Computed values

Cu1 Nb2 Se12 Tl3 (space group P2₁/c) by r²SCAN-L -> enthalpy of formation -0.5 eV/atom
Al1 Pd2 (space group Pnma) by PBE0 -> enthalpy of formation -1.0 eV/atom
Ba2 In1 Te5 Y1 (space group Cmc2₁) by BLYP -> enthalpy of formation -1.4 eV/atom
ZnSO₄·7H₂O (space group P2₁2₁2₁) by LAK -> enthalpy of formation -1.2 eV/atom; vs lab value: formation enthalpy = -3075 kJ/mol for ZnSO4(H2O)7 (298 K)